freestanding (101)-oriented HfO2 thin film 8 cation layers thick, cut from the ferroelectric orthorhombic Pca2_1 phase, polar axis: c, surface substitution: one O by 2 Cl, substitutions per face: 1, cell area: 36 Å²
functional: PBEsol on r²SCAN+rVV10 geometries
remark: not checked against measurements; includes the effect of the field from its faces' net charge; the bare film is only metastable; it may have no barrier to the lower form; only metastable
reaction energy relative to the bare film per O replaced by 2 Cl, consuming HCl and releasing H2O (negative if favorable): -2.508 eV

freestanding (001)-oriented ZrO2 thin film 6 cation layers thick, cut from the ferroelectric orthorhombic Pca2_1 phase, bulk polarization along c, both surfaces with 1 H2O adsorbed apiece per 27 Å² cell, surface polarity assigned as cleaved
functional: PBEsol on r²SCAN+rVV10 geometries
remark: the same calculation in r2SCAN+rVV10 missed its lab check; the film left that phase as it relaxed, and what it became depends on the search; rough, as the bare film leaves this phase
reaction energy per H2O taken up by the bare film (negative if exothermic): -1.640 eV

freestanding (100)-oriented Hf0.5Zr0.5O2 thin film 6 cation layers thick, cut from the ferroelectric orthorhombic Pca2_1 phase, P ∥ c, alternating Hf/Zr planes, 1 HF(ads)/26 Å² on each face
functional: r²SCAN on r²SCAN+rVV10 geometries
remark: not checked against measurements; the bare film is only metastable
reaction energy per HF taken up by the bare film (negative if exothermic): -2.410 eV